We ran DFT (r2SCAN) on a V_N–O complex near the interface of SiO2 with Si3N4 (1.1 angstroms inside the SiO2 (amorphous) from interface 1) (remark: one site in one model; the defect moves or rebonds away from this site; its rebonding leaves an atom further out short of a bond; not checked against measurements) and found that its passivation reaction energy (negative if exothermic) exchanging atoms with O2 molecules (Fermi level at mid-gap of amorphous Si3N4) is -3.80 eV and its passivation reaction energy (negative if exothermic) from H2O, releasing H2 (Fermi level at mid-gap of amorphous Si3N4) is -1.32 eV.